Simulation summary

Compound	Symmetry	Theory	V/N [A^3/atom]
NbPt6Ga	P4/mmm	hybrid DFT (HSE06)	15.2
B8P6SbAs	Amm2	PET-OMAD-S (machine-learned potential)	12.4